Computed values

When a neutral missing In atom (next to 3 As and 1 P) in In2Ga2PAs3 (Pm, monoclinic) (32-atom cell, from the pure elements) is calculated with DFT-r2SCAN, the formation enthalpy is 3.78 eV.
We ran WC on Pt5AgZn6 (010) (Cmmm, orthorhombic) (6.0 Å film) and found that its density of electronic states g(E) within roughly 0.2 eV on either side of the Fermi level is 0.307 states/eV per atom.
When Sc8Si (I4/mmm, tetragonal) is calculated with MS-B86bl, the density of electronic states g(E) within roughly 0.4 eV on either side of the Fermi level is 1.526 states/eV per atom.
We ran r2SCAN+SOC on the (100) surface of Pt6Ag5 (C2/m) (22.1 Å film) (remark: doubtful: it includes the strain energy of another functional's geometry) and found that its surface energy is 1.78 J m-2.
We ran DFT-HSE06 on HfZrCoNi (110) (Amm2, orthorhombic) (3.8 Å film) and found that its density of electronic states g(E) within roughly 0.2 eV on either side of the Fermi level is 0.647 states/eV per atom.
We ran BEEF-vdW on CuZnBi (F-43m, cubic) (remark: doubtful: it includes the strain energy of another functional's geometry) and found that its formation enthalpy is 0.13 eV atom⁻¹.
We ran PET-MAD-S 1.6 (machine-learned potential) on In2PAs (P-6m2) and found that its bulk modulus B0 is 71 GPa.
We ran HSEsol on neutral Sb on the Ta site in Ta6GaSb (Pm-3, cubic) (32-atom cell) and found that its density of electronic states g(E) within roughly 0.4 eV on either side of the Fermi level is 0.554 states/eV per atom.